{"formula": "(111) face of bare palladium", "case": "ordered monolayer of the carboxylic acid C9H18O2 (R-COOH → RCOO* + ½ H2, R = octyl), 3.81 molecules/nm², 1 per cell", "xc": "rev-vdW-DF2", "remark": "not checked against measurements; r2SCAN+rVV10's magnetism here may be an artefact", "grafting energy per molecule from the vapour onto the ungrafted surface (favourable when negative) [eV]": -0.94, "area-normalized reaction energy with respect to the uncoated substrate and the vapor (negative values favorable) [eV/nm²]": -3.6, "work function of the bare surface [eV]": 5.60}
{"formula": "a-In–Ga–Zn–O with cation ratio In:Ga:Zn = 1:4:1", "case": "O atom (bonded to 3 Ga; 3.75 Å from the defect) at an O vacancy holding one H (charge +1; as H on metal; the missing O was bonded to 2 Ga; nearest metals Ga at 1.8 Å, Ga at 2.4 Å, Zn at 2.7 Å, Ga at 2.9 Å and Zn at 3.0 Å)", "xc": "HSE06 on r2SCAN geometries", "remark": "such values missed their lab check; a learned potential made the glass", "C_Q (e²qQ/h) of ¹⁷O [MHz]": 5.31}
{"formula": "the reaction MoF6* + SiCl3* → MoF5* + SiCl3F* on Mo/Si-terminated tetragonal MoSi2(110)", "xc": "harmonic transition-state theory on RPBE//rev-vdW-DF2", "remark": "DFT didn't follow the whole path", "log10 of the forward rate coefficient in s⁻¹ per surface site at 200 °C, for unit coverages of the reactants": 4.9, "log10 of the forward rate coefficient in s⁻¹ per surface site at 300 °C, for unit coverages of the reactants": 6.2, "log10 of the forward rate coefficient in s⁻¹ per surface site at 400 °C, for unit coverages of the reactants": 7.2, "base-10 logarithm of the per-site reverse rate constant in s⁻¹ at 300 °C and unit coverages": -6.2}
{"formula": "a-In–Ga–Zn–O with cation ratio In:Ga:Zn = 10:1:1", "case": "Ga atom (bonded to 5 O at 1.83 to 2.13 Å), pristine structure from quench run 7", "xc": "LAK on r2SCAN geometries", "remark": "such values missed their lab check; a learned potential made the glass; the sign means little, as η is near 1", "C_Q(⁷¹Ga) [MHz]": 16.1}
{"formula": "4H-SiC", "sg": "P63mc", "case": "S on Si's site, 4H polytype, charge 0, Cs symmetry, local vibrational mode: the 3rd highest of 4 found about its light atoms, mostly of atoms other than the defect's S, in a phonon gap", "xc": "r2SCAN", "remark": "its lab check passed, but had no case like this", "harmonic frequency shift Δω for ³⁴S relative to ³²S at the defect's sulfur site [cm-1]": -1.6, "¹²C→¹³C isotope shift of the harmonic frequency for one C atom 1.81 Å from the defect's S [cm-1]": -21.4}
{"formula": "beta-Si3N4", "sg": "P63/m", "case": "O on N's site next to interstitial H, on the N site with 3 Si neighbours at a mean 1.74 Å, net spin 0 μB at charge -2 and 1 μB at charge -3, in a metastable form at charge -2", "xc": "DD-r2SCAN + one-dimensional multiphonon theory with HSE06 coupling", "remark": "it has rearranged away from the named sites; one charge is never the lowest (negative U); the pair isn't bound at some charges; the repulsion is overstated; such values missed their lab check badly, and real capture can be far faster", "direct MPE electron capture cross section at 300 K (initial charge -2) [cm²]": 3.2e-21}
{"formula": "interstitial O near the interface of SiO₂ with the polar 4H-SiC faces, (0001) and (000-1)", "case": "depth 0.3 Å into 4H-SiC measured from interface 1, the (0001) Si face of 4H-SiC facing SiO₂, 1 C and 1 Si bonding partners at charge 0, 4 Si at charge -2", "xc": "HISS", "remark": "one site in one model; shallow levels aren't counted", "stable charge state across the 4H-SiC band gap [e]": 0.00}
{"formula": "bixbyite In2O3", "sg": "Ia-3", "case": "Ag on In's site, on the In site with 6 O neighbours at a mean 2.19 Å, net spin 0 μB at charge 0 and 1 μB at charge -1", "xc": "HISS + one-dimensional multiphonon theory with HSE06 coupling", "remark": "the host also self-traps holes; other routes probably dominate; such values missed their lab check badly, and real capture can be far faster", "direct NMP hole capture cross section, 300 K, charge state -1 [cm²]": 4.8e-17}
{"formula": "interstitial O at the (111) twin boundary in NiSi with the MnP structure", "case": "one segregated atom for every 1.14 nm² of boundary", "xc": "r2SCAN", "remark": "not checked against measurements; the cut leaves faces that lie above the crystal's plain ones", "Rice-Wang ΔW_sep per solute, most favorable free-surface site on either side of the fracture (< 0 embrittling) [eV]": -1.78, "Δ(2γ_int), solute at its most stable site on either fracture surface [J m-2]": -0.25, "free-surface segregation energy from its most stable form, which pushes one Ni off its site into an interstice, in bulk NiSi (negative if bound) (solute at its most stable site on either fracture surface) [eV]": -3.75}
{"formula": "low-density a-InGaZnO₄ (ρ = 5.24 g/cm³)", "case": "O atom (bonded to 2 Ga and 1 Zn; 3.34 Å from the defect) at an O vacancy holding one H (charge -1; as H on metal; the missing O was bonded to 2 In and 1 Zn; nearest metals In at 1.5 Å, In at 1.8 Å, Zn at 2.1 Å, Ga at 3.3 Å and Zn at 3.5 Å)", "xc": "HSE06 on r2SCAN geometries", "remark": "such values missed their lab check; a learned potential made the glass; it may ionize in a larger cell; metals trap two of the electrons, and in HSE06 such forms are almost never as stable as charge +1", "C_Q (e²qQ/h) of ¹⁷O [MHz]": 5.14}
{"formula": "second transition state in the aqueous cleavage of the Si-O bond of Si(OH)2-O in the ring Si(OH)2O(SiH2O)3 (a cluster model of SiO2) by HO2⁻ (keeping its O-O bond)", "case": "3 further explicit waters, etchant at 1 mol/L, associative path; at this point: Si-O breaks", "xc": "B3LYP-D4/C-PCM", "Si–O distance to the leaving group [Å]": 2.360, "absolute value of the imaginary frequency [cm-1]": 202}
{"formula": "H-covered GaN(0001)", "case": "reaction N2H4(g) + H* → N2H3* + H2(g) (exchange with a surface group; the molecule's H atom bonds to the surface group's H atom, and the rest of the molecule stays on the surface) at a surface Ga atom, H on three top atoms in four, 1.05 nm² cell", "xc": "r2SCAN+rVV10", "ZPE correction to the activation barrier, measured from an intermediate [eV]": -0.18, "ZPE correction to the transition state energy, referenced to the separated reactants [eV]": -0.06, "zero-point correction to E_ads before reaction [eV]": 0.10, "difference in zero-point energy between the separated products and the separated reactants (products minus reactants) [eV]": -0.16}